First-principles data

Formula	Space group	Method	Intraband plasma frequency [eV]	Fermi velocity v<sub>F</sub> (rms) [×10⁵ m/s]	ρλ [×10⁻¹⁶ Ω m²]	Plasma frequency along the direction where it is lowest [eV]	max. plasma freq. [eV]	Product of resistivity and electron mean free path along the most favourable axis [×10⁻¹⁶ Ω m²]
trigonal YPd<sub>3</sub>Cu<sub>8</sub>	P3m1	r²SCAN	3.92	4.55	15.4	3.35	4.17	13.7